Simulation summary

At the ωB97X-D3(BJ) level, the gas-phase formation of Rh(SiH₃)(CO)₂ and SiH₃CH₂CHCH₂ from Rh(CH₂CHCH₂)(CO)₂ and Si₂H₆ by silylation shows a Rh-Si distance (new bond in the first product) of 2.29 Å, a Rh-Si Mayer bond order (new bond in the first product) of 1.06, a Hirshfeld charge on the Rh in the first product of 0.07 e, a Si-C distance (new bond in the second product) of 1.88 Å, a Si-C Mayer bond order (new bond in the second product) of 1.03 and a Hirshfeld charge on the Si in the second product of 0.31 e.